Crystal  Case  Functional  Remark  Result
a-Si4O5N2  reaction Si-O + HCl → Si-Cl + H-O of one molecule with one Si-O bond, unreacted molecule next to one representative bond, d(Si–O) = 1.61 Å, ∠Si–O–Si = 167°, attacked Si bound to 2 O + 2 N, leaving O to 2 Si  r2SCAN+rVV10  a learned potential made the glass  r(Si_attacked–O_leaving) 1.61 angstrom; separation between the Si under attack and the incoming molecule's Cl 3.14 angstrom; distance of the transferred hydrogen atom from the molecule's chlorine atom 1.29 angstrom; distance of the transferred hydrogen atom from the leaving oxygen atom 4.09 angstrom
fluorosilicate glass (SiOF) with 7 atomic percent fluorine (model composition Si36F8O68)  reaction Si-O + HBr → Si-Br + H-O of one molecule with one Si-O bond, at one 1.62 Å bond picked for a low transition state, with the attacked Si bonded to 1 F and 3 O, and the leaving O to 2 Si at an angle of 133° to the bond, with the molecule beside it, before it reacts  r2SCAN+rVV10  the glass is a bond-switching model  r(Si_attacked–O_leaving) 1.62 angstrom; separation between the Si under attack and the incoming molecule's Br 3.93 angstrom; distance of the transferred hydrogen atom from the molecule's bromine atom 1.43 angstrom; distance of the transferred hydrogen atom from the leaving oxygen atom 4.28 angstrom
amorphous Si36O75H6 cell representing SiO2 with one OH per six silicon atoms  reaction Si-OH + HBr → Si-Br + H2O of one molecule with one Si-OH bond, at one 1.61 Å bond picked for a low transition state, with the attacked Si bonded to 4 O, and the leaving O to 1 H and 1 Si at an angle of 125° to the bond, with the molecule beside it, before it reacts  r2SCAN+rVV10  the glass is a bond-switching model  r(Si_attacked–O_leaving) 1.63 angstrom; separation between the Si under attack and the incoming molecule's Br 4.46 angstrom; distance of the transferred hydrogen atom from the molecule's bromine atom 1.44 angstrom; distance of the transferred hydrogen atom from the leaving oxygen atom 1.97 angstrom
densified vitreous SiO2  reaction Si-O + HCl → Si-Cl + H-O of one molecule with one Si-O bond, product state for one 1.65 Å Si–O bond chosen for a low-energy transition state, attacked Si bonded to 4 O, leaving O bonded to 2 Si with a bond angle of 116°  r2SCAN+rVV10  the glass is a bond-switching model  r(Si_attacked–O_leaving) 3.41 angstrom; separation between the Si under attack and the incoming molecule's Cl 2.01 angstrom; distance of the transferred hydrogen atom from the molecule's chlorine atom 3.59 angstrom; distance of the transferred hydrogen atom from the leaving oxygen atom 0.97 angstrom
a-Zn2SiO4  reaction Si-O + CH3OH → Si-OCH3 + H-O of one molecule with one Si-O bond, at the TS of a bond of 1.62 Å taken as typical, attacked Si having 4 O neighbours, leaving O having 1 Si and 2 Zn neighbours at 120° and 141° from the bond  r2SCAN+rVV10  a learned potential made the glass; other bonds change too; leaves out any barrier to the bond's final parting  r(Si_attacked–O_leaving) 1.68 angstrom; separation between the Si under attack and the incoming molecule's O 2.66 angstrom; distance of the transferred hydrogen atom from the molecule's oxygen atom 1.44 angstrom; distance of the transferred hydrogen atom from the leaving oxygen atom 1.04 angstrom
a-SiO_x with x = 1.5 (simulation cell: Si44O66)  reaction Si-O + HCl → Si-Cl + H-O of one molecule with one Si-O bond, at one 1.66 Å bond picked for a low transition state, with the attacked Si bonded to 2 O and 2 Si, and the leaving O to 2 Si at an angle of 145° to the bond, in the product  r2SCAN+rVV10  the glass is a bond-switching model  r(Si_attacked–O_leaving) 2.92 angstrom; separation between the Si under attack and the incoming molecule's Cl 2.12 angstrom; distance of the transferred hydrogen atom from the molecule's chlorine atom 2.55 angstrom; distance of the transferred hydrogen atom from the leaving oxygen atom 0.97 angstrom
a-SiO_x with x = 1.75 (simulation cell: Si40O70)  reaction Si-O + HBr → Si-Br + H-O of one molecule with one Si-O bond, at one 1.63 Å bond picked as typical, with the attacked Si bonded to 3 O and 1 Si, and the leaving O to 2 Si at an angle of 147° to the bond, with the molecule beside it, before it reacts  r2SCAN+rVV10  the glass is a bond-switching model  r(Si_attacked–O_leaving) 1.63 angstrom; separation between the Si under attack and the incoming molecule's Br 3.15 angstrom; distance of the transferred hydrogen atom from the molecule's bromine atom 1.43 angstrom; distance of the transferred hydrogen atom from the leaving oxygen atom 3.78 angstrom
borophosphosilicate glass with three B and two P to 14 Si (modelled as Si28B6P4O75)  reaction Si-O + H2S → Si-SH + H-O of one molecule with one Si-O bond, at one 1.61 Å bond picked as typical, with the attacked Si bonded to 4 O, and the leaving O to 2 Si at an angle of 150° to the bond, with the molecule beside it, before it reacts  r2SCAN+rVV10  the glass is a bond-switching model  r(Si_attacked–O_leaving) 1.61 angstrom; separation between the Si under attack and the incoming molecule's S 4.59 angstrom; distance of the transferred hydrogen atom from the molecule's sulfur atom 1.34 angstrom; distance of the transferred hydrogen atom from the leaving oxygen atom 4.03 angstrom
P-doped amorphous SiO2 (PSG) with eight Si atoms for every P atom (simulation cell Si32P4O74)  reaction Si-O + H2S → Si-SH + H-O of one molecule with one Si-O bond, product state for one 1.63 Å Si–O bond chosen for a low-energy transition state, attacked Si bonded to 4 O, leaving O bonded to 2 Si with a bond angle of 127°  r2SCAN+rVV10  the glass is a bond-switching model  r(Si_attacked–O_leaving) 2.90 angstrom; separation between the Si under attack and the incoming molecule's S 2.15 angstrom; distance of the transferred hydrogen atom from the molecule's sulfur atom 2.17 angstrom; distance of the transferred hydrogen atom from the leaving oxygen atom 0.98 angstrom
a-ZrSiO4  reaction Si-O + H2 → Si-H + H-O of one molecule with one Si-O bond, single bond site chosen for a low-lying transition state (Si–O, 1.61 Å), Si attacked with 4 O bonded, O leaving with 1 Si and 1 Zr bonded at 126° to the bond, at the transition state  r2SCAN+rVV10  a learned potential made the glass; other bonds change too; the attacked bond doesn't fully break  r(Si_attacked–O_leaving) 1.72 angstrom; distance from the molecule-derived attacking H to the attacked Si site 2.16 angstrom; distance between the attacking H of the molecule and the transferred H 1.77 angstrom; distance of the transferred hydrogen atom from the leaving oxygen atom 0.98 angstrom
a-MgSiO3  reaction Si-O + HCl → Si-Cl + H-O of one molecule with one Si-O bond, after reaction, 1.62 Å bond chosen as representative, attacked SiO_4 site, leaving O bound to 1 Si and 2 Mg at 97° and 129° to the reacting bond  r2SCAN+rVV10  a learned potential made the glass; other bonds change too; the molecule splits at another bond first  r(Si_attacked–O_leaving) 2.75 angstrom; separation between the Si under attack and the incoming molecule's Cl 2.48 angstrom; distance of the transferred hydrogen atom from the molecule's chlorine atom 2.12 angstrom; distance of the transferred hydrogen atom from the leaving oxygen atom 0.98 angstrom